Relaxed structures from a DFT study of these cases:
- H2 adsorbed on amorphous Si3N4 with 4.3 NH2 and 4.3 NH per nm², carrying the product of Ru(PhEt)(Et-chd) → Ru(PhEt)* + Et-chd
- the reaction Ru(PhEt)* + H2 → RuH(PhEt·H)* on amorphous Si3N4 with 4.3 NH2 and 4.3 NH per nm², carrying the product of Ru(PhEt)(Et-chd) → Ru(PhEt)* + Et-chd
- the reaction Ru(PhEt)* + H2 → Ru(PhEt)(H2) (which leaves the surface, with the co-reactant's H-H bond parted) on amorphous Si3N4 with 4.3 NH2 and 4.3 NH per nm², carrying the product of Ru(PhEt)(Et-chd) → Ru(PhEt)* + Et-chd
- the reaction Ru(PhEt)* + H2 → Ru(H2)* + PhEt (with the co-reactant's H-H bond parted) on amorphous Si3N4 with 4.3 NH2 and 4.3 NH per nm², carrying the product of Ru(PhEt)(Et-chd) → Ru(PhEt)* + Et-chd

They can include metastable forms and reference structures, such as a clean host or a free molecule. Learned potentials proposed many of the starting structures, and made any amorphous part.

A slab (H28N46Si31), relaxed in r2SCAN+rVV10 with the first 39 atoms held:
105
Lattice="10.7284 0 0 0.5929 10.8538 0 0 0 27.5" pbc="T T F"
H 2.188 4.547 6
H 5.754 2.33 6.18
H 10.494 4.26 6.169
H 3.997 7.335 6.398
H 6.981 8.052 6.418
H 3.483 2.948 6.589
H 6.258 10.457 6.727
H 5.228 4.858 6.786
Si 1.007 4.578 6.898
H 1.956 8.568 7.009
H 10.335 1.802 7.178
N 3.734 6.919 7.282
Si 5.192 1.868 7.478
N 3.711 2.662 7.536
N 8.811 6.255 7.483
H 2.967 10.382 7.474
N 5.474 0.144 7.553
H 8.732 0.884 7.606
H 11.187 8.916 7.608
N 0.959 6.191 7.706
Si 7.428 7.49 7.714
N 8.138 0.096 7.828
Si 4.791 5.75 7.882
Si 2.231 7.385 7.867
N 10.335 8.554 8.019
N 1.193 3.546 8.276
Si 10.277 6.88 8.401
N 3.258 10.443 8.433
Si 10.619 2.415 8.501
N 6.178 6.616 8.522
Si 6.696 0.455 8.708
N 6.376 2.136 8.84
Si 2.89 3.427 8.774
Si 9.291 9.658 8.783
Si 8.696 4.95 8.914
N 7.897 8.588 8.904
N 9.094 3.269 8.985
N 3.942 4.813 9.137
N 2.371 7.853 9.543
Si 2.262 0.796 9.616
N 0.54 1.134 9.554
Si 3.483 9.262 9.631
Si 7.498 3.028 9.838
N 9.796 5.968 9.782
N 7.275 4.74 9.895
N 3.072 2.264 10.004
N 4.979 8.627 10
Si 6.638 8.919 10.04
Si 6.425 6.2 10.216
N 7.101 10.532 10.346
N 9.645 10.516 10.317
Si 3.92 5.09 10.826
N 3.427 10.562 10.81
Si 10.533 0.257 10.89
Si 1.964 7.058 11.095
N 7.038 7.593 11.1
N 5.014 6.28 11.247
N 2.294 5.335 11.278
Si 10.033 5.749 11.438
N 7.791 2.456 11.458
Si 8.426 10.342 11.512
Si 3.64 2.449 11.636
N 4.627 3.788 11.609
Si 4.699 7.941 11.613
N 0.971 9.667 11.595
N 11.11 7.056 11.744
N 10.512 4.114 11.787
N 3.033 7.981 12.135
N 4.729 1.27 12.261
N 10.488 1.351 12.258
Si 9.446 2.764 12.263
Si 4.37 10.701 12.271
Si 1.427 4.248 12.386
Si 10.637 8.568 12.423
N 8.96 8.869 12.39
Si 6.449 1.776 12.543
H 5.101 4.007 12.481
N 8.733 6.032 12.513
Si 7.917 7.514 12.546
N 2.206 2.697 12.597
N 5.257 9.273 12.589
Si 2.14 9.338 12.839
N 7.383 0.39 12.901
H 8.549 5.324 13.212
Si 1.261 1.372 13.254
N 2.93 10.805 13.327
H 5.754 9.115 13.459
H 7.846 10.67 13.722
N 6.224 2.901 13.817
N 9.093 3.205 13.913
N 0.893 8.66 13.887
N 1.307 4.886 13.996
N 7.025 7.627 14.035
H 1.087 5.876 14.07
H 7.045 3.359 14.192
H 6.36 6.884 14.217
H 9.848 3.77 14.296
H 8.902 2.428 14.534
H 5.511 2.707 14.504
H 2.109 4.694 14.58
H 0.602 9.275 14.639
N 0.805 1.525 14.905
H 7.618 7.725 14.85
H 0.398 2.388 15.229
H 1.534 1.23 15.54
